According to r2SCAN meta-GGA, ZrFeCoGa in F-43m has an electronic density of states near the Fermi level (within about 0.4 eV) of 0.265 states/eV per atom.
At the GGA-PBEsol level, a neutral aluminum vacancy defect (Vac_Al) (site 4 of 4) in CaMg3Al8 in P3m1 (36-atom host supercell) shows an electronic density of states near the Fermi level (within about 0.4 eV) of 0.446 states/eV per atom.
According to HSE06 hybrid DFT, a neutral Sn vacancy (site 1 of 2) in Ir5In2Sn5 in I4mm (36-atom cell) (remark: doubtful: the average over energy may be far from the value at the Fermi level itself, and can even change the other way) has an electronic density of states near the Fermi level (within about 0.4 eV) of 0.298 states/eV per atom.
At the HSE06 hybrid DFT level, a neutral Pt-on-Mo antisite in MoPt2Ag in P4/mmm (32-atom cell) shows an electronic density of states near the Fermi level (within about 0.4 eV) of 0.436 states/eV per atom.